## Pd2Ni (space group C2/m, no. 12), (001) face, 11.6 Å thin film
hybrid DFT (HSE06) results
net magnetic moment μ: 0.61 μB per atom